First-principles data

Hg2Cd3MgS6 [P3m1, #156]
functional: DFT-PBEsol
bulk modulus: 60 GPa

CuO (cupric oxide) [P42/mmc, #131]
functional: DFT-r2SCAN
bulk modulus: 163 GPa

HfWS2Te2 [P-6m2]
functional: DFT (LDA)
bulk modulus: 50 GPa

Pd2Co2SrBa3N2 [Fmmm, #69]
functional: DFT-PBEsol
bulk modulus: 71 GPa

AuRhO2 [P63/mmc]
functional: PET-MAD-S 1.6 (machine-learned potential)
bulk modulus: 186 GPa

Ba2AuP [Fm-3m]
functional: MACE-MPA-0 (machine-learned potential)
bulk modulus: 30 GPa

ordered Ba1.5Ca0.5Mg [P4/mmm, #123]
functional: DFT-PBEsol
bulk modulus: 15 GPa

HfVTi2N4 [Pmmm]
functional: DFT-PBEsol
bulk modulus: 292 GPa

Pt3NbTa [Cmcm, #63]
functional: PET-OMAD-S (machine-learned potential)
bulk modulus: 223 GPa

Tl3CO3F [P63/m]
functional: DFT-PBEsol
bulk modulus: 24 GPa

Pd8NbZr3 [C2/m, #12]
functional: DFT-r2SCAN
bulk modulus: 171 GPa

Zn4HgMg3Te8 [P3m1, #156]
functional: DFT-PBEsol
bulk modulus: 42 GPa

ZnMgCs2STe2 [Cm, #8]
functional: PET-OMAD-S (machine-learned potential)
bulk modulus: 19 GPa

Zn6AuPdIr4 [I4/mmm, #139]
functional: PET-MAD-S 1.6 (machine-learned potential)
bulk modulus: 174 GPa

ZnTl2MgF6 [Fm-3m, #225]
functional: HISS+SOC
bulk modulus: 80 GPa

PdPt3Y4 [P4/mmm, #123]
functional: DFT-HSE06
bulk modulus: 111 GPa

ZnMgGe2As4 [I-4, #82]
functional: PBEsol+D3(BJ)
bulk modulus: 69 GPa

Nb4C2SnS [P-6m2, #187]
functional: DFT-PBEsol
bulk modulus: 191 GPa

Rb2Sb2SSe3 [P1]
functional: DFT-PBEsol
bulk modulus: 14 GPa

ZrVSb [I4/mmm]
functional: PET-OMat-S (machine-learned potential)
bulk modulus: 123 GPa

PtNi2Ba2 [P-3m1, #164]
functional: DFT-PBEsol
bulk modulus: 34 GPa

ZnPbCdMgSe4 [I-4, #82]
functional: DFT-PBEsol
bulk modulus: 47 GPa

NiPdHf [I4mm, #107]
functional: DFT-PBEsol
bulk modulus: 178 GPa

Ir2La2GeSi [P4mm, #99]
functional: PET-MAD-S 1.6 (machine-learned potential)
bulk modulus: 55 GPa

Ti4O [Pm-3m]
functional: MACE-MPA-0 (machine-learned potential)
bulk modulus: 141 GPa

Sc2Ga3N5 [Imm2]
functional: MACE-MPA-0 (machine-learned potential)
bulk modulus: 140 GPa

ZrHf2N2 [R3m, #160]
functional: PET-MAD-S 1.6 (machine-learned potential)
bulk modulus: 177 GPa

WZrGe2Si2 [C2/m, #12]
functional: DFT-PBEsol
bulk modulus: 154 GPa

CdSnO3 (cadmium metastannate) [R3c, #161]
functional: PET-OMAD-S (machine-learned potential)
bulk modulus: 160 GPa
measured: CdSnO3 (phase not stated): bulk modulus 185 GPa

CuHg2GaSe4 [I-4]
functional: PET-OMat-S (machine-learned potential)
bulk modulus: 50 GPa

ZnRh2Nb [P4/mmm, #123]
functional: DFT-PBEsol
bulk modulus: 216 GPa

GaCo2Sr2Ge [P4mm, #99]
functional: DFT-HSE06
remark: doubtful: a missing or small moment may come from starting with too little spin, or none
bulk modulus: 29 GPa